Simulation summary

formula	system	method	remark	result
α-cristobalite SiO2(101) with 4.9 single silanols per nm²	reaction OH* + CF3COOH → O2CCF3* + H2O (surface group's replacement), 1.63 nm² cell	ωB97M-V//r²SCAN+rVV10 with a CCSD(T) cluster correction	not checked against measurements; a higher saddle may lie on the way; the saddle covers only a later part of the step	Ea (relative to the adsorbed state) 1.08 eV; apparent activation energy (TS relative to the separated reactants) 0.24 eV; reverse barrier from the adsorbed products 0.70 eV
Cl-covered Si(001)-2×1, strained by −1.5% in its plane	reaction SiCl2(g) + Cl* → SiCl3* (insertion in a surface bond) at a surface Si atom, 2.29 nm² cell	rev-vdW-DF2//r²SCAN+rVV10	not checked against measurements	Ea (relative to the adsorbed state) 0.41 eV; apparent activation energy (TS relative to the separated reactants) 0.15 eV; reverse activation energy 1.35 eV; energetic span δE, max(Ej − Ei) with state j after state i 0.41 eV